- Zr<sub>4</sub>Al<sub>2</sub>CN (space group P-3m1), under uniaxial strain of -4.5% in the [11-20] direction: r²SCAN D(E) averaged from about 0.2 eV below to about 0.2 eV above E<sub>F</sub> 0.355 states/eV per atom